{"formula": "Li4Tb3BiS8", "sg": "R-3m", "xc": "r²SCAN", "average partial charge on lithium by Bader partitioning [e]": 0.91, "average partial charge on terbium by Bader partitioning [e]": 1.95, "average partial charge on bismuth by Bader partitioning [e]": 1.39, "average partial charge on sulfur by Bader partitioning [e]": -1.36}
{"formula": "BaSr2Ga2", "sg": "Cmc21", "xc": "r2SCAN+rVV10", "average partial charge on barium by Bader partitioning [e]": 0.91, "average partial charge on strontium by Bader partitioning [e]": 0.91, "average partial charge on gallium by Bader partitioning [e]": -1.36}
{"formula": "Cd₂PdLa", "sg": "Cmcm, #63", "xc": "r²SCAN", "average partial charge on lanthanum by Bader partitioning [e]": 1.45, "average partial charge on palladium by Bader partitioning [e]": -0.97, "average partial charge on cadmium by Bader partitioning [e]": -0.24}
{"formula": "AcAgS2", "sg": "P21/c", "xc": "r²SCAN", "average partial charge on silver by Bader partitioning [e]": 0.33, "average partial charge on actinium by Bader partitioning [e]": 2.09, "average partial charge on sulfur by Bader partitioning [e]": -1.21}
{"formula": "Mn6OF11", "sg": "Cm", "xc": "r2SCAN+U", "average partial charge on manganese by Bader partitioning [e]": 1.70, "average partial charge on oxygen by Bader partitioning [e]": -1.20, "average partial charge on fluorine by Bader partitioning [e]": -0.82}
{"formula": "Pd3Sn2P", "sg": "Cmc21", "xc": "r²SCAN", "average partial charge on palladium by Bader partitioning [e]": -0.36, "average partial charge on tin by Bader partitioning [e]": 0.63, "average partial charge on phosphorus by Bader partitioning [e]": -0.19}
{"formula": "Cs₃As₂Br₉", "sg": "P3̄m1, #164", "xc": "r2SCAN+rVV10", "average partial charge on cesium by Bader partitioning [e]": 0.86, "average partial charge on arsenic by Bader partitioning [e]": 1.04, "average partial charge on bromine by Bader partitioning [e]": -0.52}
{"formula": "Na₄Ru(NO₂)₆·H₂O", "sg": "C2/c, #15", "xc": "r²SCAN", "average partial charge on sodium by Bader partitioning [e]": 0.90, "average partial charge on ruthenium by Bader partitioning [e]": 1.30, "average partial charge on nitrogen by Bader partitioning [e]": 0.44, "average partial charge on hydrogen by Bader partitioning [e]": 0.63, "average partial charge on oxygen by Bader partitioning [e]": -0.68}